First-principles data

With PBE+rVV10L, we obtain for HgCd5S3TeSe2 (No. 6) (remark: doubtful: it includes the strain energy of another functional's geometry) an energy of mixing from Cd5HgS3Te3 and Cd5HgS3Se3 in the Pm structure of 0.768 meV/atom.

With HSE06, we obtain for Cd5HgS3Te2Se (Pm) (remark: doubtful: it includes the strain energy of another functional's geometry) an energy of mixing from Cd5HgS3Te3 and Cd5HgS3Se3 in the Pm structure of 2.728 meV/atom.